{"compound": "Zr5Sb3O", "space_group": "P63/mcm", "method": "r²SCAN", "DOS at the Fermi level (SOC included) [per eV per atom]": 0.41}
{"compound": "YScPtGa", "space_group": "Amm2", "method": "r²SCAN", "DOS at the Fermi level (SOC included) [per eV per atom]": 0.64}